Calculated properties

Al3AgAsPTe2 [#24] / PBEsol / reciprocal of the direction-averaged inverse hole effective mass: 0.623 mₑ / enthalpy of mixing ΔH_mix from the P-4m2 end members AgAl3As2Te2 and AgAl3P2Te2: 0.501 meV/atom
B4PAs2Sb [R3m], (11-20) surface, 8.5 Å film / HISS+SOC / electron affinity χ: 4.36 eV